Computed values

formula & space group & system & functional & remark & result \\
\hline
ZrRhSn & P$\bar{6}$2c & - & DFT (r2SCAN) & without LO-TO splitting & ω$_{max}$(Γ) 247 cm-1 \\
Sr$_{5}$Si$_{2}$N$_{6}$ & C2/c & holes & r2SCAN+SOC & - & S (600 K, doping 1e+18 cm⁻³) 654 uV/K; S (600 K, doping 1e+19 cm⁻³) 456 uV/K; S (600 K, doping 1e+20 cm⁻³) 262 uV/K; S (600 K, doping 1e+21 cm⁻³) 97 uV/K \\